monoclinic Al₄GaB₅P₈As₂ in Cm by PBEsol (remark: doubtful: it relaxed to a cell whose proportions differ from the given one's by over 8%) → computed band-gap energy 0.00 eV
rhombohedral V₃PO₇ in R3m by r2SCAN (remark: doubtful) → average electron effective mass 2.69 mₑ
tetragonal CaCuAl in I4/mmm, neutral Al self-interstitial (Alᵢ), 30-atom cell, from the pure elements by MS-PBEl (remark: doubtful: it includes the strain energy of another functional's geometry) → formation energy E_f 1.03 eV
tetragonal Sr₂Zn₄GeSi₃ in P4̄m2, neutral H in an interstitial position (Hᵢ), 30-atom cell by PBEsol → density of states N(E) averaged over approximately E_F ± 0.4 eV 0.195 states/eV per atom